Simulation summary

Q: What does r²SCAN give for a (10-11)-oriented surface of Sc2Hf3N4 in No. 164 (5.4 Å thick)?
A: The N(E) within ~0.2 eV of EF is 0.391 states/eV per atom.

Task: estimate the BLYP result for a (110)-oriented surface of Nb2MnPd in No. 123 (4.1 Å thick).
Answer: N(E) within ~0.2 eV of EF 1.077 states/eV per atom